tetragonal Ra$_2$ZnSi$_2$O$_7$ (No. 113) by r2SCAN => formation enthalpy -2.93 eV atom⁻¹
PbB2O3F2 (P31m) by r2SCAN+rVV10 => formation enthalpy -2.64 eV atom⁻¹
triclinic ordered Rb$_{0.5}$Na$_{0.5}$VO$_3$ (No. 2) by r2SCAN => formation enthalpy -2.49 eV atom⁻¹
tetragonal cesium sodium selenide CsNaSe (No. 129) by r2SCAN+rVV10 => formation enthalpy -1.34 eV atom⁻¹
KAlTe2 (C2/c) by r2SCAN => formation enthalpy -0.95 eV atom⁻¹
rhombohedral bismuth manganese oxide BiMnO$_3$ (No. 160) by r2SCAN+U+rVV10 => formation enthalpy -1.67 eV atom⁻¹
monoclinic lithium copper cobalt fluoride LiCuCoF$_6$ (No. 7) by r2SCAN => formation enthalpy -2.29 eV atom⁻¹
trigonal TmCrTeO$_6$ (No. 163) by r2SCAN+U => formation enthalpy -2.44 eV atom⁻¹
Sm2Mg5Ni2Cd (Amm2) by r2SCAN => formation enthalpy -0.19 eV atom⁻¹
LaCrC2 (Cc) by r2SCAN => formation enthalpy -0.17 eV atom⁻¹
orthorhombic Mn$_2$NiAl intermetallic (No. 51) by r2SCAN+rVV10 => formation enthalpy -0.29 eV atom⁻¹
rhombohedral lanthanum actinium telluride LaAc$_3$Te$_6$ (No. 167) by r2SCAN+rVV10 => formation enthalpy -1.86 eV atom⁻¹
rhombohedral nickel tin oxide NiSnO$_3$ (No. 148) by r2SCAN => formation enthalpy -1.53 eV atom⁻¹
monoclinic Mn(OH)$_3$ (No. 9) by r2SCAN+rVV10 => formation enthalpy -1.43 eV atom⁻¹ [expt.: Mn(OH)3 (phase not stated): formation enthalpy -1.37 eV/atom (298 K)]
tetragonal Cs$_2$PbI$_2$Cl$_2$ (No. 139) by HSE06 => formation enthalpy -1.55 eV atom⁻¹
LuPaRh2 (Pmn21) by r2SCAN => formation enthalpy -0.89 eV atom⁻¹
tetragonal Li$_3$MgBi$_2$ intermetallic (No. 122) by r2SCAN => formation enthalpy -0.47 eV atom⁻¹
monoclinic lithium silver chromium fluoride LiAgCrF$_6$ (No. 5) by r2SCAN+U => formation enthalpy -2.52 eV atom⁻¹
orthorhombic silver tantalum sulfide AgTaS$_3$ (No. 62) by r2SCAN => formation enthalpy -0.76 eV atom⁻¹
CsNO2 (P3121) by r2SCAN => formation enthalpy -0.99 eV atom⁻¹ [expt.: CsNO2 (Pm-3m): formation enthalpy -85 kcal/mol (298 K)]
monoclinic CaGeI$_4$ (No. 12) by r2SCAN+rVV10 => formation enthalpy -1.07 eV atom⁻¹
rhombohedral lanthanum copper selenide LaCu$_3$Se$_3$ (No. 148) by r2SCANh => formation enthalpy -0.99 eV atom⁻¹
hexagonal Zr$_2$V$_3$Os intermetallic (No. 194) by r2SCAN => formation enthalpy -0.32 eV atom⁻¹
monoclinic (SCl$_3$)(BrCl$_4$) (No. 8) by r2SCAN+D4 => formation enthalpy -0.19 eV atom⁻¹
α-NaMnO2 (C2/m) by PBE+U => formation enthalpy -1.97 eV atom⁻¹
rock-salt LuBi (No. 225) by PBE => formation enthalpy -0.71 eV atom⁻¹
cubic Li$_2$IrSn intermetallic (No. 216) by PBE => formation enthalpy -0.40 eV atom⁻¹
Na4Li(CN)(CN2)2 (I4mm) by r2SCAN => formation enthalpy -0.55 eV atom⁻¹
BaAlGeH (P3m1) by r2SCAN => formation enthalpy -0.64 eV atom⁻¹
tetragonal Sr$_2$GaSbO$_6$ (No. 87) by r2SCAN => formation enthalpy -2.47 eV atom⁻¹
orthorhombic cesium gold telluride CsAuTe (No. 51) by HSEsol => formation enthalpy -0.76 eV atom⁻¹
trigonal HfBCl (No. 164) by r2SCAN+rVV10 => formation enthalpy -1.49 eV atom⁻¹